Calculations on K3YSi2O7 in P63/mmc with r2SCAN shifted to the HSE06 gap yield a long-wavelength refractive index of 1.60, an optical permittivity ε_opt of 2.56, a refractive index at 589 nm of 1.62, a Δn(λ → ∞) of 0.004, a birefringence at 589 nm of 0.005 and a constringence of 61.